defect of charge +2 consisting of holes self-trapped as a peroxide in a loosely packed amorphous InGaZnO4 network of density 4.75 g/cm³, on atoms within a few Å of an O site at the top of the valence band, originally bonded to Zn at 2.00 Å, Zn at 2.07 Å, Zn at 2.18 Å, In at 2.20 Å, Fermi level at the conduction band minimum, against the perfect film
functional: HSE06
remark: a learned potential made the glass; not checked against measurements, and a related check on crystals missed; one site in one model
energy required to form the defect in charge state +2: 4.12 eV

CH3CH(CH)NC(CH3)NCH(CH2)CH3 on the (0001) surface of cobalt
functional: optB88-vdW//rev-vdW-DF2
remark: the same calculation in rev-vdW-DF2 missed its lab check
formation energy referenced to gas-phase CH4, NH3 and H2: 6.75 eV

BOC(CF3)(CHC(CF3)(O)) on Cu(111)
functional: RPBE//rev-vdW-DF2
remark: the same calculation in rev-vdW-DF2 missed its lab check
E_f vs. BH3(g), H2O(g), CH4(g), HF(g) and H2(g): 11.31 eV

interstitial Cl in amorphous In-Ga-Zn oxide (In:Ga:Zn = 2:2:1), mean over sites, Fermi level at the conduction band minimum, against ½Cl2
functional: r2SCAN
remark: a learned potential made the glass; not checked against measurements
energy required to form the defect in charge state -1: -0.67 eV

OH on Ni/Si-terminated NiSi(111) with 10.4 preadsorbed O atoms/nm², 1.16 nm² surface supercell
functional: rev-vdW-DF2
remark: this method missed its lab check on clean surfaces; the surface itself rearranges; the layer rearranges into a lower form than its reference; the search may have missed a lower arrangement of the layer; may include a further rebuilding of the surface
formation energy relative to H2O(g) and H2(g): -1.28 eV
adsorption energy difference from the bare surface (positive if weaker): 0.10 eV

amorphous indium zinc oxide (1:1 In:Zn) with one O replaced by F, mean over sites, Fermi level at the conduction band minimum, against ½F2 and ½O2
functional: HISS
remark: a learned potential made the glass; not checked against measurements; the sites that gave a value needn't be typical; some sites trap no further electrons; some of its traps are shallow in r2SCAN, and may ionise in a larger cell
energy required to form the defect in charge state -1: 0.82 eV

N on O's site in amorphous In-Ga-Zn oxide (In:Ga:Zn = 2:1:1), at an O site originally bonded to In at 2.10 Å, In at 2.17 Å, In at 2.19 Å, In at 2.38 Å, Fermi level at the conduction band minimum, against ½N2 and ½O2
functional: r2SCAN
remark: a learned potential made the glass; not checked against measurements, and a related check on crystals missed; one site in one model; includes a lasting rearrangement of the glass
energy required to form the defect in charge state +1: 5.51 eV

oxygen interstitial (O_i) in amorphous In-Ga oxide with In:Ga = 1:5, at a site where it rests at charge 0 as a peroxide ion, with O bonded to Ga at 1.89 Å, In at 2.19 Å, and O bonded to Ga at 1.92 Å, Ga at 1.99 Å, Fermi level at the conduction band minimum, against ½O2
functional: HISS
remark: a learned potential made the glass; not checked against measurements, and a related check on crystals missed; a single hole may be bound too weakly; one site in one model; a lower form of another sort isn't counted
energy required to form the defect in charge state -1: -0.24 eV

interstitial N2 in amorphous In-Ga-O (In:Ga = 3:1), cavity-adjacent position occupied in the 0 charge state by molecular N2, both N atoms uncoordinated by metal, εF at the CBM, chemical potential taken from N2 gas
functional: HSE06
remark: a learned potential made the glass; not checked against measurements; without dispersion; one site in one model
energy required to form the defect in charge state 0: 1.57 eV

CCCHCCF adsorbate on the aluminum-terminated (001) face of θ-CuAl2
functional: rev-vdW-DF2
remark: this method missed its lab check
formation energy referenced to gas-phase CH4, HF and H2: 7.76 eV

CCCC on the (110) surface of molybdenum
functional: optB88-vdW//rev-vdW-DF2
remark: the same calculation in rev-vdW-DF2 missed its lab check
formation energy relative to CH4(g) and H2(g): 4.28 eV

substitutional hydrogen on an oxygen site, H_O, in amorphous indium gallium zinc oxide (In:Ga:Zn = 1:1:4), mean over sites, Fermi level at the conduction band minimum, against ½O2 and ½H2
functional: HSE06 (relaxed in HSE06)
remark: a learned potential made the glass; not checked against measurements
energy required to form the defect in charge state +1: 3.18 eV

Cl at an interstitial site in amorphous In-Ga-Zn oxide (In:Ga:Zn = 1:3:6 at. ratio), site where it relaxes to chloride at q = -1, with Cl–Zn bonds of 2.28 and 2.34 Å, Fermi level at the CBM, referenced to ½Cl2
functional: HSE06 (relaxed in HSE06)
remark: a learned potential made the glass; not checked against measurements; one site in one model
energy required to form the defect in charge state -1: -0.89 eV

atomic B adsorbate/CoAl(110) (mixed Al/Co termination)
functional: r2SCAN+rVV10//rev-vdW-DF2
remark: the same calculation in rev-vdW-DF2 missed its lab check; the slab's lower magnetic state isn't used
formation energy relative to BH3(g) and H2(g): -1.11 eV

CH2CH adsorbed on the Si-terminated NbSi2(10-12) surface
functional: RPBE//rev-vdW-DF2
remark: the same calculation in rev-vdW-DF2 missed its lab check
formation energy relative to CH4(g) and H2(g): 2.17 eV

F-precovered Ir(111) (9.7 F per nm²) with adsorbed N(CH3)2, 1.03 nm² surface supercell
functional: RPBE//rev-vdW-DF2
remark: the same calculation in rev-vdW-DF2 missed its lab check on clean surfaces
formation energy referenced to gas-phase CH4, NH3 and H2: 1.90 eV
adsorption energy difference from the bare surface (positive if weaker): -0.66 eV

hydrogen interstitial close to the amorphous Al2O3/amorphous In3GaZn2O8 interface, 0.2 Å inside a-Al2O3 from interface 2, coordinated by 1 O (q = +1) or 1 Ga (q = -1), EF = EV of a-In3GaZn2O8, H2 molecule reference
functional: HISS
remark: one site in one model; its depth differs with its charge; not checked against measurements
formation energy of the +1 charge state: -3.78 eV

V_O near the a-HfO2/a-InGa3Zn2O8 interface, a-HfO2 side, 2.0 Å from interface 2, site with 3 Hf nearest neighbors, Fermi level at the valence band maximum of a-InGa3Zn2O8, O2 molecule reference
functional: HISS
remark: one site in one model; not checked against measurements
formation energy of the +1 charge state: 2.24 eV

SiHCl2 adsorbed on C54-TiSi2(111) with Si termination
functional: RPBE//rev-vdW-DF2
remark: the same calculation in rev-vdW-DF2 missed its lab check
formation energy referenced to gas-phase HCl, SiH4 and H2: -1.38 eV

Mo((CH3)3CN)2(CH3NCH2)(N(CH3)2) adsorbed on Si-terminated Mo3Si(110)
functional: rev-vdW-DF2
remark: this method missed its lab check
formation energy relative to Mo(s), CH4(g), NH3(g) and H2(g): 7.80 eV

NH2 on the (110) surface of tungsten
functional: optB88-vdW//rev-vdW-DF2
remark: the same calculation in rev-vdW-DF2 missed its lab check
formation energy relative to NH3(g) and H2(g): -1.36 eV

AlCp adsorbed on Al/Sc-terminated Al3Sc(111)
functional: optB88-vdW//rev-vdW-DF2
remark: the same calculation in rev-vdW-DF2 missed its lab check
formation energy (against AlCp(g)): -1.67 eV
formation energy, ΔE_form, using solid Al, CH4 gas and H2 gas as references: 4.92 eV

Co(tmeda)Cl adsorbed on Si-terminated CoSi2(111), tmeda: tetramethylethylenediamine
functional: optB88-vdW//rev-vdW-DF2
remark: the same calculation in rev-vdW-DF2 missed its lab check; some starts fell apart, so it may be short-lived
formation energy (reference states: Co(s), CH4(g), NH3(g), HCl(g), H2(g)): 3.04 eV

N vacancy close to the Si3N4/Al0.25Ga0.75N interface for the two polar orientations of Al0.25Ga0.75N, Si3N4/Al0.25Ga0.75N interface #2 (N-polar, (000-1)), 5.3 Å on the amorphous Si3N4 side, bonded to 3 Si, EF at the valence-band top of Al0.25Ga0.75N, N2 molecules as reference
functional: HISS
remark: one site in one model; includes a wider rearrangement of the stack; not checked against measurements
formation energy of the +2 charge state: -4.41 eV
formation energy of the +1 charge state: -2.12 eV